DFT results

With DD-PBE0 on HSE06 geometries, we obtain for a Va_Zn center in zinc oxide (charge 0, spin 1, about Cs symmetry, nucleus: Zn with 4 O at 1.93 to 2.01 Å, 2.01 Å from the atom with the most spin, mean of 2 alike) a quadrupole coupling eQVzz/h of ⁶⁷Zn of 16.9 MHz and a net spin on the atom (in its Voronoi cell) of 0.008 electrons.